First-principles data

With HISS, we obtain for substitutional W on the Hf site (W_Hf) in monoclinic hafnium dioxide (space group P2_1/c) (total magnetic moment 2 μB for q = -2 and 1 μB for q = -3, metastable configuration at q = -3) (remark: one charge is never the lowest (negative U); the same atoms are lower as another defect; this method missed its lab check) a (3-/2-) thermodynamic transition level above the valence band edge of 6.56 eV and a (3-/2-) thermodynamic transition level below the conduction band edge of 0.02 eV.
Calculations on substitutional Sr on the C site (Sr_C) in 4H-carborundum (Wyckoff 2a site, 4-fold coordinated by Si, mean neighbour distance 1.89 Å) with r2SCAN with HSE06 band edges (remark: a charge may not be stable; an unsure finite-size correction; the host's gap may be too narrow) yield a (4+/5+) thermodynamic transition level above the valence band edge of 0.11 eV and a (4+/5+) thermodynamic transition level below the conduction band edge of 3.03 eV.